| formula | space group | theory | volume, as a learned potential alone relaxes it [Å³ per atom] | formation energy, as a learned potential alone relaxes it [eV per atom] | energy above rivals, as a learned potential alone relaxes it [meV per atom] |
|---|---|---|---|---|---|
| GeAs$_2$Te$_2$ | C2/m | a learned potential, which relaxed it where DFT didn't | 28.40 | 0.029 | 64 |
| YTeSe | P4/nmm | a learned potential, which relaxed it where DFT didn't | 25.48 | -1.573 | 131 |
| Ba3BO3 | P63/m | a learned potential, which relaxed it where DFT didn't | 25.44 | -2.210 | 327 |
| Li$_8$O$_3$ | I4/mmm | the learned potential PET-MAD, at its own relaxed structure and not DFT's | 9.73 | -1.488 | 146 |
| La$_2$SiBr$_2$ | P2$_1$/m | a learned potential, which relaxed it where DFT didn't | 28.07 | -1.582 | 31 |
| PdRbH$_3$ | Pm$\bar{3}$m | a learned potential, which relaxed it where DFT didn't | 11.36 | -0.034 | 189 |
| Ga$_8$Li$_3$ | Immm | a learned potential, which relaxed it where DFT didn't | 17.28 | -0.143 | 73 |
| Ru$_2$YB$_2$C | I4/mmm | a learned potential, which relaxed it where DFT didn't | 12.25 | -0.332 | 143 |
| K2NbO2F2 | I4/mmm | a learned potential, which relaxed it where DFT didn't | 15.21 | -2.801 | 81 |